Calculated properties

Crystal & Symmetry & Case & Theory & Remark & WF [eV] \\
\hline
tetragonal RhAg3Zn4 (110) & P4/mmm & 6.5 Å film & HISS & - & 4.5 \\
orthorhombic Ca2Pd2Ag (100) & Immm & 6.7 Å film & HSE12s+SOC & - & 3.4 \\
tetragonal Zr2MnCu (110) & P4/mmm & 9.0 Å film & TASK & - & 3.6 \\
tetragonal TaWGe2Si2 (110) & P4/mmm & 6.9 Å film & HSE12s+SOC & - & 4.3 \\
cubic La2NiGa6 (110) & Fm-3m & 12.5 Å film & HSE06 hybrid DFT & - & 3.9 \\
In3AlP4 & R-3m & (11-20) surface, 9.5 Å film & r2SCAN meta-GGA & - & 4.9 \\
LaIr2GeSi & I4mm & (100) surface, 8.3 Å film & r2SCAN meta-GGA & - & 4.0 \\
orthorhombic Ca3Pt2Au (100) & Cmmm & 4.9 Å film & DFT (PBEsol) & doubtful & 2.7 \\
HfSb2 & I4/mcm & (101) surface, 11.3 Å film & r2SCAN meta-GGA & - & 4.4 \\
K2MgCoH6 & P-3m1 & (11-20) surface, 8.6 Å film & HSE06 hybrid DFT & - & 2.6 \\
monoclinic RuIr2Co (010) & Cm & 5.4 Å film & DFT (PBEsol) & - & 4.8 \\
CoAuIn & P3m1 & (11-20) surface, 8.9 Å film & vdW-DF-cx & - & 4.4 \\